Computed values

Within BEEF-vdW, Ti3NbRu3Co (Amm2) is found to have a N(E) within ~0.2 eV of EF of 0.581 states/eV per atom, a spin polarization near EF of 33.51 % and a maximum spin magnetic moment on a single atom of 1.277 μB.
Within r2SCAN meta-GGA, HgAsN (P3m1) is found to have a N(E) within ~0.2 eV of EF of 0.262 states/eV per atom and an average electron speed at the Fermi level of 4.099 10⁵ m/s.
Au6Al (R-3) (at 5 GPa) was studied in DFT (PBEsol), where its N(E) within ~0.2 eV of EF equals 0.311 states/eV per atom.
Cd₃N₂ (P3̄m1) was studied in r2SCAN meta-GGA, where its N(E) within ~0.2 eV of EF equals 0.085 states/eV per atom.
Within HISS, Cu₂ErLaSi₂ (P3̄m1) is found to have a N(E) within ~0.2 eV of EF of 0.195 states/eV per atom, a spin polarization near EF of 12.16 % and a maximum spin magnetic moment on a single atom of 3.024 μB.
PdPtCo₂ (P4/mmm) (uniaxially strained by -1% along [001]) was studied in DFT-LDA, where its N(E) within ~0.2 eV of EF equals 1.186 states/eV per atom, its spin polarization near EF equals -66.62 %, its maximum spin magnetic moment on a single atom equals 1.842 μB, its MCA energy (positive for easy-axis anisotropy) equals 0.427 meV per atom, its magnetocrystalline anisotropy constant K (K > 0 for an easy axis) equals 5.505 MJ/m³ and its element-resolved orbital moment for the most magnetic element equals 0.098 μB.
Within TPSS, Ru₃V (Imm2) is found to have a N(E) within ~0.2 eV of EF of 0.809 states/eV per atom and an average electron speed at the Fermi level of 4.016 10⁵ m/s.
Ni₃Pt₂Pd₃ (R3m) (pressurized to 12 GPa) was studied in DFT (PBEsol), where its N(E) within ~0.2 eV of EF equals 1.526 states/eV per atom, its spin polarization near EF equals -50.70 % and its maximum spin magnetic moment on a single atom equals 0.801 μB.
CrIr3 (Pm-3m) (+0.75% shear strain between [110] and [001]) was studied in OFR2, where its N(E) within ~0.2 eV of EF equals 0.705 states/eV per atom, its average electron speed at the Fermi level equals 5.810 10⁵ m/s, its spin polarization near EF equals 40.42 %, its maximum spin magnetic moment on a single atom equals 1.923 μB, its E(ε) − E(0) equals 0.677 meV per atom and its shearing stress equals 2.094 GPa.
Within vdW-DF-cx, NbCoSe2 (P-4m2) (+1.2% biaxial strain in the (001) plane) is found to have a N(E) within ~0.2 eV of EF of 0.761 states/eV per atom, an average electron speed at the Fermi level of 1.643 10⁵ m/s, a spin polarization near EF of -3.21 %, a maximum spin magnetic moment on a single atom of 0.430 μB, an E(ε) − E(0) of 3.117 meV per atom and a mean biaxial stress (tension positive) of 1.905 GPa.
Within WC, Pt₄Pd (C2/m) is found to have a N(E) within ~0.2 eV of EF of 1.867 states/eV per atom.
Within DFT (PBEsol), TiGa₂InP₄ (P4̄2m) is found to have a N(E) within ~0.2 eV of EF of 0.418 states/eV per atom, a spin polarization near EF of 65.07 % and a maximum spin magnetic moment on a single atom of 0.594 μB.
Ga₂Hf₅N₃ (R3̄m) was studied in SOGGA, where its N(E) within ~0.2 eV of EF equals 0.320 states/eV per atom.
WNb (Amm2) was studied in optB88-vdW, where its N(E) within ~0.2 eV of EF equals 0.613 states/eV per atom.
Within OFR2, RuNb₃ (Cmcm) is found to have a N(E) within ~0.2 eV of EF of 0.610 states/eV per atom.
Within LAK, β-Cr₂N (P3̄1m) (uniaxially strained by +3% along [11̄00]) is found to have a N(E) within ~0.2 eV of EF of 0.943 states/eV per atom.
CsCl-type AlPd (uniaxially strained by -0.5% along [111]) was studied in r2SCAN meta-GGA, where its N(E) within ~0.2 eV of EF equals 0.298 states/eV per atom, its average electron speed at the Fermi level equals 11.02 10⁵ m/s, its E(ε) − E(0) equals 0.276 meV per atom and its stress along the uniaxial loading direction (positive for tension) equals -1.260 GPa.
Within r2SCAN meta-GGA, Ta₃C₂ (Cmcm) is found to have a N(E) within ~0.2 eV of EF of 0.368 states/eV per atom.
FePb (P6/mmm) (spins parallel) was studied in optPBE-vdW, where its N(E) within ~0.2 eV of EF equals 0.734 states/eV per atom, its spin polarization near EF equals -27.45 % and its maximum spin magnetic moment on a single atom equals 2.425 μB.
Pd₂Pt₅Nb (I4/mmm) (at the lattice parameters of NbPt₅Cu₂) was studied in DFT-LDA, where its N(E) within ~0.2 eV of EF equals 0.846 states/eV per atom.
Ru₂YLaCSi₂ (Cm) was studied in HSE06 hybrid DFT, where its N(E) within ~0.2 eV of EF equals 0.267 states/eV per atom.
GaCu₂AuS₄ (I4̄2m) ((001)-plane biaxial strain: +2%) was studied in DFT (PBEsol), where its N(E) within ~0.2 eV of EF equals 0.631 states/eV per atom, its E(ε) − E(0) equals 2.927 meV per atom and its mean biaxial stress (tension positive) equals 1.254 GPa.
Ga₄Ni₂ScLu (Amm2) was studied in AM05, where its N(E) within ~0.2 eV of EF equals 0.378 states/eV per atom.
Ni₂Ir₅Fe₂Si (P4/mmm) was studied in DFT (PBEsol) (remark: doubtful), where its N(E) within ~0.2 eV of EF equals 1.164 states/eV per atom.